PBEsol gives orthorhombic Au3In3Ti2 in No. 38 a formation enthalpy of -0.22 eV per atom.